Computed values

[DFT-r2SCAN] Sr3Rh2O7 in Pbcn: formation enthalpy = -2.07 eV atom⁻¹